Calculated properties

At the rev-vdW-DF2 level, Rh/Rh(111) (1.01 nm² surface supercell) (remark: lies above a mixture of thinner and denser layers in rev-vdW-DF2) shows a work function (4.0 per nm²) of 4.83 eV, a mean Bader charge per adsorbate (4.0 per nm²) of -0.01 e, a work function (6.0 per nm²) of 4.78 eV, a mean Bader charge per adsorbate (6.0 per nm²) of -0.02 e, a work function (7.9 per nm²) of 5.02 eV and a mean Bader charge per adsorbate (7.9 per nm²) of -0.03 e.
At the DD-r²SCAN level, V_O-Ge_Al in α-Al2O3 (space group R-3c) (lowest formation energy configuration for each q) (remark: not checked against measurements) shows a transition level above valence band (0/-1) of 7.45 eV, a pressure coefficient of the transition level's height above the valence band (0/-1) of 25 meV/GPa and a pressure coefficient of the transition level's depth below the conduction band (0/-1) of 26 meV/GPa.
According to ωB97M-V/SMD//B3LYP-D4, the first intermediate in the aqueous cleavage of the Si-O bond of Si(OSiH3)2F-OSiH3 (a cluster model of SiO2) by water (helped by ethylenediamine) (3 further explicit waters, etchant at 1 mol/L, associative path; at this point: adduct) has a Si-O Wiberg bond order (bond to the leaving group) of 0.51, an intrinsic atomic orbital charge on the central Si of 1.88 e and an intrinsic atomic orbital charge on the leaving O of -1.01 e.
According to HSE, a Ga_Zn center in sphalerite ZnSe (remark: a further charge may be stable; this method missed its lab check) has a highest stable charge of 1 e and a lowest stable charge of 0.00 e.
At the transition-state theory on r²SCAN+rVV10 level, the reaction HfCp(NMe2)3 → Hf(C5H5)(NMe2)2* + NMe2* (opening one of the surface's Si-O bonds; HfCp(NMe2)3 = (cyclopentadienyl)tris(dimethylamido)hafnium) on dried amorphous SiO2, with strained, exposed Si and 1.4 free OH per nm² (1.45 nm² cell, gas at 10 Pa) (remark: this method missed its lab check on sticking probabilities; a lower path may exist; an unconfirmed saddle; one patch of a glass that a learned potential made; the slab has a lower form; with estimated vibrations) shows a log10 of the reverse rate constant in s⁻¹ (250 °C) of -2.2 and a log10 of the reaction probability per collision (250 °C) of 0.0.
At the LAK on r²SCAN geometries level, an O atom (bonded to 2 In and 1 Zn; 3.36 Å from the defect) at interstitial H (charge -1; as a hydroxyl; nearest metals Zn at 2.3 Å, Zn at 2.4 Å, Zn at 2.8 Å, Zn at 2.8 Å and In at 2.8 Å) in amorphous In-Ga-Zn-O (In:Ga:Zn = 5:1:6) (remark: such values missed their lab check; a learned potential made the glass; it may ionize in a larger cell; metals trap two of the electrons, and in HSE06 such forms are almost never as stable as charge +1; includes a lasting rearrangement of the glass) shows a quadrupole coupling C_Q of ¹⁷O of -4.91 MHz.
According to r²SCAN+rVV10, the reaction O-[C3H9Si]* + MoCl5 → O-MoCl4* + [C3H9Si]Cl at a full inhibitor layer of (dimethylamino)trimethylsilane (bound by SiMe3(NMe2) + H* → SiC3H9* + C2H7N; 2.8 per nm²), less one molecule per cell, on Cu2O(100) with 5.6×10¹⁴ cm⁻² bridging OH (copper native oxide model) (1.43 nm² surface unit cell) (remark: an unconfirmed saddle) has a Bader charge of the reacting O atom at the transition state of -1.11 e, a Bader charge of the reacting Si atom at the transition state of 2.91 e, a Bader charge of the reacting Mo atom at the transition state of 2.04 e and a Bader charge of the reacting Cl atom at the transition state of -0.68 e.
At the optB88-vdW on rev-vdW-DF2 geometries level, an ordered monolayer of the alcohol C12H26O (R-OH → RO* + ½ H2, R = dodecyl) on pristine (0001) facet of Ru (remark: not checked against measurements; a small difference, which magnifies errors) shows a reaction energy per added molecule (on going from 3.97 to 4.54 per nm², negative if favourable) of -2.1 eV and a reaction energy per added molecule (on going from 4.54 to 5.29 per nm², negative if favourable) of -1.6 eV.